Crystal	System	Method	Remark	Result
RuO4 on Si(100)-(2×1) with each dimer atom capped by a single F	adsorbed without dissociation, 0.85/nm²	r2SCAN+rVV10	at best metastable, as a reacted form is lower in r2SCAN+rVV10	surface distortion energy 0.03 eV; adsorbate strain energy (distortion/interaction analysis) 0.02 eV; adsorbate-surface interaction energy E_int at the adsorbed geometry -0.61 eV; E_ads,nl (nonlocal dispersion part of the adsorption energy) -0.28 eV; change in zero-point energy upon adsorption 0.02 eV; highest adsorbate harmonic frequency 988 cm-1
EtCOOH adsorbed on bare monoclinic HfO2(-111)	adsorbed without dissociation, 0.76/nm²	r2SCAN+rVV10	at best metastable, as a reacted form is lower in r2SCAN+rVV10; a bond of the surface opens	surface distortion energy 1.65 eV; adsorbate strain energy (distortion/interaction analysis) 2.48 eV; adsorbate-surface interaction energy E_int at the adsorbed geometry -6.19 eV; E_ads,nl (nonlocal dispersion part of the adsorption energy) -0.40 eV